DFT results

compound, case, functional, remark, "minimum segregation energy over all sites, relative to a substitutional site in bulk RuAl (negative if bound) [eV]"
germanium atom replacing aluminum at the Σ3 [1-10](111) symmetric tilt grain boundary in RuAl of CsCl type, 0.62 nm² per solute atom, DFT-PBEsol, not checked against measurements, 0.00